wurtzite CoO(0001) with 5.7 bridging OH per nm² (a model of cobalt's native oxide) versus amorphous SiO2 with 4.1 OH per nm², initial uptake of MoCl5 after the inhibitor butanethiol (100 Pa; a full layer wherever it stays), precursor at 10 Pa
functional: transition-state theory on HSE06-D3(BJ)//r2SCAN+rVV10 (no better than guessing on published processes)
remark: r2SCAN+rVV10 missed its lab check on sticking probabilities; first steps on ideal surfaces, not a film's selectivity; one patch of a glass that a learned potential made; the limits are for a further step that takes 1 s or no time; the slab has a lower form; this approach missed its lab check on selectivity; uptake on SiO2 may be too low; uptake on oxidised Co is rough
lower limit of log10 of the uptake rate on oxidized Co over that on SiO2 at 250 °C: -22.8
lower limit of log10 of the uptake rate on oxidized Co over that on SiO2 at 400 °C: -17.7
lower limit of log10 of the uptake rate on oxidized Co over that on SiO2 at 550 °C: -14.5
log10(rox-Co/r_SiO2) upper bound (250 °C): -18.9
log10(rox-Co/r_SiO2) upper bound (400 °C): -14.8
log10(rox-Co/r_SiO2) upper bound (550 °C): -12.1